In2 S5 Sb6 Se6 Te1, freestanding sheet by HSEsol → calculated band gap 1.3 eV
Cl1 I1 K2 Na2 O1 (I4mm, #107) by PBE0 → calculated band gap 3.4 eV